Crystal & Space group & System & Theory & Remark & Result & observed \\
\hline
tetragonal As$_2$BaIr$_2$ & I4/mmm & (100) surface, film 8.1 angstroms in thickness & HSEsol & doubtful: it includes the strain energy of another functional's geometry & surface energy σ 0.96 J/m^2 & - \\
orthorhombic IrSnY & Pnma & (001) surface, film 4.0 angstroms in thickness & DFT (r2SCAN) & - & average nearest-neighbour interatomic distance 2.724 Å; vertical distance between the film's topmost and bottommost nuclei 2.688 Å; smallest interatomic separation 2.685 Å & - \\
monoclinic CdPSb & C2 & (100) surface, film 6.6 angstroms in thickness & HISS & - & calculated direct gap E$_g$,dir 0.528 eV & - \\
tetragonal AgAsLi$_2$S$_4$ & I$\bar{4}$2m & - & DFT-PBEsol & - & enthalpy of formation -0.59 eV per atom & - \\
Pb6SeTe5 & Pmmm & neutral Te vacancy (site 3 of 3), 24-atom cell, from the pure elements & r2SCAN+rVV10 & doubtful: it includes the strain energy of another functional's geometry & formation energy 2.53 eV & - \\
orthorhombic O$_2$Si & Ibam & Fe on the Si site (site 2 of 2), 1-in-12 replacement & CAM-B3LYP & doubtful & calculated largest gap near E$_F$ 5.100 eV & undoped O2Si (amorphous, fused silica): band gap = 8.9 eV \\
La4Cu3Bi8 & P-4m2 & - & DFT (r2SCAN) & - & unit cell dimension a 4.601 Å; cell parameter along the c axis 20.09 Å & - \\
cubic BaINaO$_6$Sr & F$\bar{4}$3m & - & DFT-PBEsol & - & electron effective mass m* 0.47 mₑ & - \\
roquesite (CuInS$_2$) & - & Rh on the Cu site, 1-in-8 replacement & DFT-PBEsol & doubtful: the moment doesn't fit the electron count, so bands are partly filled on this k-mesh & total spin moment m$_s$ of the cell 0.741 Bohr magnetons; largest single-site spin moment (m$_{max}$) 0.343 Bohr magnetons & - \\
PdGeSe4 & P2/m & - & rVV10 & - & compression modulus 40 GPa & - \\
monoclinic CSi$_2$ & P2/m & neutral interstitial C, supercell of 24 atoms, under silicon-rich conditions & hybrid DFT (HSE06) & doubtful: it includes the strain energy of another functional's geometry & formation energy 1.58 eV & - \\
orthorhombic S$_4$SnV & Pmn2$_1$ & 2D form, 2 monolayers & rVV10 & - & magnetization M 0.12 μB/atom & - \\
tetragonal MgO$_2$Zn & P$\bar{4}$m2 & (100) surface, film 14.6 angstroms in thickness & HISS & doubtful: it includes the strain energy of another functional's geometry & surface energy σ 1.28 J/m^2 & - \\
K$_2$Li$_2$SnTe$_4$ & - & (110)-oriented film, roughly 9 angstroms thick, using the ordered phase's crystallographic axes, outermost tellurium atoms replaced by selenium & TM & - & CBM depth below vacuum 3.79 eV & - \\
half-Heusler AsIrZr & F$\bar{4}$3m & (110) surface, film 12.9 angstroms in thickness & SevenNet-l3i5 (machine-learned potential) & - & surface energy σ 1.29 J/m^2 & - \\
tetragonal NbPt$_2$Ru & P4/mmm & Cu on the Pt site, with 6.25% copper & r2SCAN-L & - & density of states within about 0.4 eV of the Fermi energy 0.570 states/eV per atom & - \\